compound; space group; theory; enthalpy of formation [eV/atom]
triclinic ordered GaSe₀.₅S₀.₅; P1, triclinic; LDA; -0.63
AlInGaBAs4; Pm; r2SCAN; -0.24